aluminum-doped 4H-SiC with a doping concentration of 10^20.65 cm⁻³, grown at 2200 °C, an anion share of 1 and a hydrogen pressure of 10^0 bar | r2SCAN (remark: hydrogen from H2 or its compound with the anion, whichever gives it the lower chemical potential; in holes, at the solubility limit) | base-10 logarithm of the doping limit per cm³ 20.65